Calculated properties

* Co2Si2Ge (#164): TM formation energy per atom -0.42 eV/atom
* Sc3AlO (#221): r2SCAN formation energy per atom -1.59 eV/atom